r²SCAN predicts that the (11-20) face of MnCrV<sub>2</sub>Si (R3m) has a surface energy γ of 2.39 J/m^2. r²SCAN gives the (210) surface of CaGa2N2 (Pnnm) a surface energy γ of 1.30 J/m^2. r2SCAN+rVV10 predicts that the (10-11) face of Ru<sub>3</sub>Ti<sub>3</sub>AsP<sub>2</sub> (P-6) has a surface energy γ of 2.24 J/m^2. r2SCAN+rVV10 gives the (10-13) face of Bi<sub>2</sub>Pb<sub>3</sub>Te<sub>6</sub> (P3<sub>1</sub>12) a surface energy γ of 0.40 J/m^2. r2SCAN+rVV10 gives the (001) face of SnCaTe<sub>2</sub> (C2/m) a surface energy γ of 0.44 J/m^2. r²SCAN gives the (010) face of PtFe<sub>3</sub> (Immm) a surface energy γ of 2.07 J/m^2. r2SCAN+rVV10 gives BiAl₃In₂Sb₄(101̄1) (R3m, #160) a surface energy γ of 0.76 J/m^2. GGA-PBEsol gives the (331) face of Au<sub>2</sub>Zr<sub>4</sub>B (Fd-3m) a surface energy γ of 1.96 J/m^2. r²SCAN gives the (11-22) face of AlGe<sub>2</sub>Si<sub>2</sub>As (P3m1) a surface energy γ of 1.25 J/m^2. r²SCAN gives the (110) face of Cr<sub>2</sub>Ga<sub>3</sub>Y<sub>3</sub>O<sub>12</sub> (Ia-3d) a surface energy γ of 2.28 J/m^2. r2SCAN+rVV10 predicts that the (20-1) face of TlSb<sub>2</sub>I<sub>3</sub> (C2/m) has a surface energy γ of 0.18 J/m^2. r²SCAN predicts that the (130) face of V<sub>2</sub>TaP (Cmcm) has a surface energy γ of 2.54 J/m^2. r²SCAN predicts that the (311) face of HgAg<sub>2</sub>SiO<sub>4</sub> (Fmm2) (remark: perhaps lowered by a distortion) has a surface energy γ of 0.68 J/m^2. r²SCAN predicts that the (331) face of GaPtMg<sub>2</sub> (F-43m) has a surface energy γ of 0.70 J/m^2. r²SCAN gives the (11-1) face of Ru<sub>2</sub>BaO<sub>8</sub> (C2/m) a surface energy γ of 0.18 J/m^2. r²SCAN predicts that the (11-22) surface of Al3SiS6 (P-6) (remark: perhaps lowered by a distortion) has a surface energy γ of 0.35 J/m^2. r²SCAN gives the (001) surface of Cu5S2Cl3 (Cm) a surface energy γ of 0.16 J/m^2. r²SCAN gives the (001) face of W<sub>2</sub>Na<sub>2</sub>O<sub>5</sub>N (P4/mmm) a surface energy γ of 0.94 J/m^2. r²SCAN gives the (11-20) face of Al<sub>3</sub>Tc<sub>3</sub>Hf<sub>2</sub>Sc<sub>4</sub> (P-3m1) a surface energy γ of 1.86 J/m^2. r2SCAN+rVV10 predicts that the (100) face of PtPdP<sub>4</sub> (P2<sub>1</sub>/c) has a surface energy γ of 1.64 J/m^2. r²SCAN gives the (001) surface of Tl3In3Se2S4 (C2/m) (another cut) a surface energy γ of 0.50 J/m^2. r2SCAN+rVV10 predicts that the (102) surface of TlSn2Br5 (P21/c) has a surface energy γ of 0.23 J/m^2. r2SCAN+rVV10 predicts that the (01-15) face of AlScBr<sub>6</sub> (R3) has a surface energy γ of 0.22 J/m^2. r2SCAN+rVV10 gives the (102) face of RuLa<sub>3</sub>N<sub>5</sub> (P4/ncc) a surface energy γ of 1.26 J/m^2.